Simulation summary

Compound; Space group; Functional; Formation enthalpy [eV atom⁻¹]
LuHfTaO₆; Pmn2₁, orthorhombic; DFT-HSE06; -3.36
Tb2PdAl3; R-3m; DFT-PBE; -0.69